Computed values

* hydroxylated wurtzite ZnO(0001), with 5.6 bridging OH per nm², Zn atom (bonded to 2 C, and to O and 2 Zn of the surface) of intact adsorbed ZnEt2, coverage 0.92 per nm²: HSE06 ΔSCF on r2SCAN+rVV10 geometries (remark: not checked against measurements; the slab has an unscreened polarization field; at best metastable, as a reacted form is lower; a bond of the surface opens) ΔEB(Zn 2p3/2) relative to Zn bonded to 2 C in gas-phase DEZ -3.18 eV